{"compound": "adsorbed B2 on Si-terminated TaSi2(10-12)", "method": "r²SCAN+rVV10//rev-vdW-DF2", "remark": "the same calculation in rev-vdW-DF2 missed its lab check", "formation energy (against BH3(g) and H2(g)) [eV]": -1.64}
{"compound": "clean amorphous HfO2 surface", "system": "surface Hf atom (bonded to 6 O; 1.3 Å below the surface's top heavy atom; one of 2 alike)", "method": "PBEsol ΔSCF on r²SCAN+rVV10 geometries", "remark": "its lab check passed, but had no case like this; one small patch, and a learned potential made the glass; less sure for a transition metal in a compound", "core-level Hf 4f7/2 binding-energy shift (relative to the substrate's own line) [eV]": -0.39}
{"compound": "pristine NiAl(110)", "system": "Si atom (in H7NSi3; bonded to 2 H and N, and to 2 Ni and Al of the surface) of reacted trisilylamine (split into H7NSi3 (on Al and Ni) and 2 × H (on Ni)), surface concentration Γ = 1.08 nm⁻²", "method": "PBEsol ΔSCF on r²SCAN+rVV10 geometries", "remark": "not checked against measurements; other products may be lower", "core-level Si 2p3/2 binding-energy shift (relative to Si bonded to 3 H and N in gaseous SiH3(NSi2H6), after adding the adsorbate-free surface's work function) [eV]": -1.95}
{"compound": "pristine TiN(100)", "system": "reaction HfCp2Me2 → C12H15Hf* + H* (by C-H scission, with the H going to the surface's N; HfCp2Me2 = bis(cyclopentadienyl)dimethylhafnium), 1.16 nm² supercell", "method": "r²SCAN+rVV10", "Bader charge of the reacting Ti atom at the transition state [e]": 1.86, "Bader charge of the reacting N atom at the transition state [e]": -1.73, "Bader charge of the reacting C atom at the transition state [e]": -0.48, "Bader charge of the reacting H atom at the transition state [e]": 0.32}